Calculated properties

rev-vdW-DF2 gives atomic F adsorbed on Si-terminated Mo3Si(110) precovered with 8.9 F per nm² (1.35 nm² cell) (remark: the surface itself rearranges) a q_Bader(ads) of -0.59 e, a work-function difference between the surface with and without the adsorbate of 0.12 eV and a wavenumber of the stiffest harmonic adsorbate mode of 563 cm^-1.

HSE06 at r2SCAN's lattice gives a P_Si-P_Ge pair in zinc-blende Si0.5Ge0.5 (ordered alloy, q = 0, C3v) a mean phosphorus–silicon neighbour distance (3 neighbours), defect's P nearest to Si, 64-site cell, single-k-point sampling of 2.258 Å and a mean phosphorus–germanium neighbour distance (3 neighbours), defect's P nearest to Ge, 64-site cell, single-k-point sampling of 2.348 Å.

HSE06 ΔSCF on r2SCAN+rVV10 geometries gives a Cl atom (in ClF; bonded to F, and to O of the surface) of reacted ClF3 (split into ClF2 (on In and O) and F (on In)) on bare (111) surface of cubic bixbyite In2O3 (0.56 nm⁻² coverage) (remark: its lab check passed, but had no case like this; other products may be lower; less sure, as electrons probably drifted into a level that the hole pulls down) a Cl 2p3/2 core-level binding energy (CLBE, from the surface's pre-adsorption vacuum level, aligned to one measured peak) of 209.57 eV.

one-shot HSE06 on r2SCAN+rVV10 orbitals and geometries predicts that an m-ZrO2 (001) slab in vacuum (P21/c, 6 cation layers) (2×1 surface cell, unpassivated surfaces, 2 Sc_Zr and 1 V_O per 54 Å² supercell, dopants in the first (outermost) cation layer) (remark: not checked against measurements) has a scandium dissolution energy (bixbyite Sc2O3 in, monoclinic ZrO2 out) of 0.018 eV per Sc.

r2SCAN+rVV10 with HSE06 band edges predicts that a Bi_Mg center in ordered Mg0.75Cd0.25Te [P-43m] (ordered alloy, at the chemical-potential limit that minimizes the defect formation energy, μ_Bi = 0 eV and μ_Mg = -1.61 eV referenced to the elements) (remark: not checked against measurements) has a formation energy with the Fermi level at midgap of 1.02 eV.

collision-limit rate theory on ωB97M-V//ωB97X-D3(BJ) gives gas-phase ligand exchange between TaF5 and Ga(CH3)3 to form Ta(CH3)F4 and Ga(CH3)2F (remark: not checked against measurements; no saddle was found, and the real rate may be far lower) a common logarithm of an upper bound on the high-pressure-limit reaction probability per collision at 100 °C of -3.7, a common logarithm of an upper bound on the high-pressure-limit reaction probability per collision at 200 °C of -2.7, a common logarithm of an upper bound on the high-pressure-limit reaction probability per collision at 300 °C of -2.0 and a common logarithm of an upper bound on the high-pressure-limit reaction probability per collision at 400 °C of -1.6.

RPBE//rev-vdW-DF2 predicts that the reaction (CH3)2NNH2* → CH3N(CH2)NH2* + H* on Rh(111) precovered with 2.5 Me-amd per nm² (1.57 nm² cell, Me-amd: N,N'-dimethylacetamidinate) (remark: the clean surface's cell may differ in width) has a transition-state destabilisation relative to the clean surface, both energies referenced to the gas (positive = less stable) of 1.30 eV.

LAK on r2SCAN geometries gives GaSb (space group F-43m) doped with Si to 1.1×10²¹ cm⁻³ (6.25% substitution of Sb) (ordered neutral dopants, r2SCAN+rVV10 lattice parameters of the pristine host, spin-orbit coupling neglected) (remark: the same calculation in HSE06 missed its lab check) a computed ΔEg on doping (host-like band edges) of -0.003 eV.

a mean-field microkinetic model on r2SCAN+rVV10//rev-vdW-DF2 (worse than guessing on published processes) predicts that thermal-mode ALD Ru on Ru(0001) (precursor: Ru3(CO)12, co-reactant: HCOOH) (doses: 10 Pa for 2 s then 100 Pa for 10 s, with 5 s purges) (remark: this model missed its lab check; the model has no sink for the precursor's carbon, so any that stays limits growth; unlimited, CVD-like growth from an endless supply of gas) has a net per-cycle Ru growth at 100 °C of 0.20 atoms/nm².

r2SCAN predicts that an H atom (neighbours Zn at 1.66 Å (which has 3 O), In at 1.88 Å (5 O); nearest O at 2.83 and 2.86 Å) at an O vacancy holding two H (charge 0; as two H on metals; the missing O was bonded to 1 In and 2 Zn; nearest metals Zn at 2.0 Å, In at 2.0 Å, Zn at 2.3 Å, In at 3.2 Å and Ga at 3.5 Å) in amorphous In-Ga-Zn-O (In:Ga:Zn = 3:1:2) (remark: such values missed their lab check, which had only other elements; a learned potential made the glass) has a ²H quadrupole coupling constant C_Q of 0.061 MHz and a quadrupolar asymmetry of 0.39.

HSE06 predicts that a vanadium interstitial defect next to an Au substitutional in Si (charge 0, spin 1, about C3v symmetry, nucleus: V with 9 Si at 2.46 to 2.75 Å and 1 Au at 2.58 Å, part of the defect and with the most spin) has a site spin magnetisation (Voronoi-cell integration) of 2.335 electrons, a s-projected spin magnetization within the atom's PAW sphere of 0.017 electrons, a spin-up minus spin-down p occupation in the atom's PAW sphere of 0.019 electrons and a Nd↑ − Nd↓ in the atom's PAW sphere of 2.138 electrons.

r2SCAN-D4//rev-vdW-DF2 gives solid Ti(C9H19O4Si2)2(OSiMe3)2 (C9H19O4Si2 has SMILES C[Si](C)(C)OC(=O)C=C([O-])O[Si](C)(C)C) (molecular crystal, SG C2/c, 2 f.u./primitive cell, hypothetical packing modeled on the Zr analog) (remark: the same calculation in rev-vdW-DF2 missed its lab check on differences between like compounds; melting and decomposition are ignored; this method overstates metal-organics' vapor pressures, on average over tenfold) a log10 of the 25 °C saturation vapor pressure in Pa of -0.6, a log10 of the 75 °C saturation vapor pressure in Pa of 2.3, a log10 of the 125 °C saturation vapor pressure in Pa of 4.5, a log10 of the 175 °C saturation vapor pressure in Pa of 6.2 and an equilibrium sublimation temperature at p = 1 Torr of 344 K.

r2SCAN+rVV10 predicts that the band of the Ti-Cl stretch of Cl bonded to Mo and Ti (one mode per cell) at the reacting site before the step TiCl2* → TiCl* + Cl* (earlier: TiCl4 dissociates at its bond to Cl, then the fragment gives Cl to the face) on clean (110) surface of molybdenum (computational cell 1.1 nm² in area) (remark: not checked against measurements) has an infrared band strength per cell for out-of-plane polarisation of 1.9 km/mol.

optB88-vdW//rev-vdW-DF2 predicts that Co(EtCp)2 adsorbed on Si-terminated CoSi2(111) precovered with 8.1 H per nm² (1.49 nm² cell) (remark: the same calculation in rev-vdW-DF2 missed its lab check on clean surfaces; the layer has a lower arrangement that the search missed) has an adsorbate binding energy (negative = attractive) of -1.61 eV.

PBE0-D3(BJ)//ωB97X-D3(BJ) predicts that gaseous CoCp(NCMe)⁺ (quartet, rearranged, cation of: (acetonitrile)(cyclopentadienyl)cobalt) (remark: the doublet is spin-contaminated, so the true gap may differ much) has an electronic energy of the doublet relative to the quartet of 0.51 eV.

r2SCAN+rVV10 predicts that the band of the antisymmetric Si-Cl stretch of Cl bonded to Si (mixed with the bend of GeH bonded to three Ge; 2 modes per cell) at the reacting site after the step SiH2Cl2(g) → SiHCl2* + H* (at the two atoms of one dimer (bare Ge and bare Ge)) on germanium (001) (clean, 2x1 reconstruction) (computational cell 2.6 nm² in area) (remark: not checked against measurements; the product may have lower forms) has an infrared band strength per cell for out-of-plane polarisation of 0.0 km/mol.